Computed values

Q: What does G0W0 from r²SCAN + r²SCAN relaxation energies give for a K(Ga) center in luzonite Ga0.75Al0.25As [P-43m, No. 215] (alloy with an ordered atomic arrangement) (remark: not converged with the cell's size; not checked against measurements)?
A: The (−/2−) double acceptor level above the valence band is 0.97 eV.